{"formula": "AlBNSb", "sg": "P3m1", "xc": "rVV10", "remark": "doubtful", "electronic DOS in a window of about ±0.2 eV centered on the Fermi energy [states/eV per atom]": 0.210}
{"formula": "ordered Ge₀.₅Si₀.₅O₂", "sg": "Cmmm", "case": "(001) in-plane biaxial strain of +2%", "xc": "PBEsol", "calculated bandgap [eV]": 2.80}
{"formula": "Ga₃In₃N₄Sb₂", "sg": "Cm", "xc": "r2SCAN+rVV10", "V/N [Å³/atom]": 17.9}
{"formula": "Sn₂In₃", "sg": "Fmmm", "case": "(001) in-plane biaxial strain of +2.4%", "xc": "PBEsol", "remark": "doubtful", "strain energy [meV/atom]": 2.949}